First-principles data

Formula  Space group  Case  Functional  Remark  Result
hydroxylated (101) face of α-cristobalite SiO$_2$ with 4.9 OH nm⁻² present as single silanols  -  band of the O-H stretch of hydrogen-bonded OH bonded to Si (the lower in wavenumber of 2 such; one mode per cell) at the reacting site after the step O-H* + Hf(OMe)4 → O-Hf(OMe)3* + MeOH, 1.6 nm² per periodic cell  r2SCAN+rVV10  such values missed their lab check in r2SCAN+rVV10; the product may have lower forms; rough for a hydrogen-bonded group  anharmonic wavenumber (Morse estimate) 3018 cm-1
adsorbed Ru monomer on a pseudomorphic Ag double layer on W(110)  -  -  r2SCAN+rVV10  not checked against measurements; a lower route may have been missed; the adatom is partly embedded, or the surface buckles under it; probably depends on the cell's size; the added element's arrangement is assumed  barrier for exchange with a surface atom 0.805 eV
an adatom of W on free-standing monolayer h-BN  -  -  r2SCAN+rVV10 with spin–orbit coupling  the conduction band edge is a weakly bound state; such values missed their lab check  transition level below conduction band (+1/0) 4.01 eV; transition level below conduction band (0/-1) 0.68 eV
a-SiCN:H (21 at.% H, Si$_{46}$N$_{32}$C$_{26}$H$_{28}$)  -  one HCl molecule, lowest-energy solute site in one amorphous cell, centred 2.68 Å from the nearest atom of the solute-free host, minimum solute–host separation r(H–N) = 1.68 Å  PBE0-D3(BJ) on r2SCAN+rVV10 geometries  not checked against measurements; the glass is a bond-switching model; for the intact gas, which may also react with the glass  solution energy (from the free gas, negative if bound) -0.60 eV
amorphous In$_2$O$_3$  -  In atom (bonded to 4 O; 3.84 Å from the defect) at an O vacancy (charge 0; the missing O was bonded to 3 In; nearest metals In at 1.7 Å, In at 2.0 Å, In at 2.6 Å, In at 3.8 Å and In at 3.8 Å)  HSE06 on r2SCAN geometries  such values missed their lab check, which had only other elements; a learned potential made the glass; it may ionize in a larger cell  quadrupole coupling C_Q of ¹¹⁵In -192 MHz
molybdenum (111) surface with adsorbed CN  -  slab cell with a surface area of 1.2 nm²  optB88-vdW//rev-vdW-DF2  the surface itself rearranges  mean formation energy per adsorbate (11.6 per nm², against CH4(g), NH3(g) and H2(g)) 1.53 eV; mean formation energy per adsorbate (15.0 per nm², against CH4(g), NH3(g) and H2(g)) 1.82 eV
isolated neutral S–Sb diatomic system  -  lowest state found, E(AB) − E(A) − E(B)  scalar-relativistic Hartree-Fock  not checked against measurements  interaction energy (2 Å apart) -0.275 eV; interaction energy (2.2 Å apart) -1.076 eV
AlSb  F-43m  interstitial N  DD-RSH-CAM  a lower state may be missing; spin-orbit coupling matters here, and is left out; a charge may not be stable; this method missed its lab check  transition level above valence band (+1/0) 0.11 eV; transition level below conduction band (+1/0) 1.68 eV
β-silicon nitride  -  complex formed by a vacancy on the N sublattice and antisite Si on the N sublattice, 3-fold Si-coordinated N site (mean distance 1.74 Å) and 3-fold Si-coordinated N site (mean distance 1.74 Å), total magnetic moment 0 μB for q = 0 and 1 μB for q = -1, metastable configuration for q = 0  HSE06  one charge is never the lowest (negative U)  mass-weighted displacement ΔQ between the charge states (0/-1) 2.09 amu^½ Å; largest displacement of an atom between the charge states (0/-1) 0.18 Å
amorphous Ga-Zn-O with Ga:Zn = 1:2  -  Ga atom (bonded to 4 O at 1.83 to 1.88 Å) (the 3rd highest in coupling of 3 such), pristine structure from quench run 2  r2SCAN with semicore states  such values missed their lab check; a learned potential made the glass  quadrupole coupling C_Q of ⁷¹Ga -11.9 MHz
the aqueous cleavage of the Zr-O bond of Zr(OH)2F-OZr(OH)3 (a cluster model of ZrO2) by OH⁻  -  3 further explicit waters, etchant at 1 mol/L, hydrolysis  ωB97M-V/C-PCM//B3LYP-D4  this method missed its lab check; the change with temperature is unreliable; the metal has fewer neighbors than in many solids, so may react far more easily than its film; the metal may hold too few waters; ωB97M-V's barriers on metals are below measured ones; forms with a further bridge, which can be much lower, were left out  log10 of the Eyring rate per bond in s⁻¹ (80 °C, 1 mol/L of etchant) 3.3
one V adatom on free-standing monolayer 1H-MoS$_2$ with a 21.8° pentagon-heptagon tilt boundary containing Mo-Mo bonds  -  -  rev-vdW-DF2 on r2SCAN+rVV10 geometries  not checked against measurements; leaving the opening costs more  barrier to pass through the sheet from where it lands 0.38 eV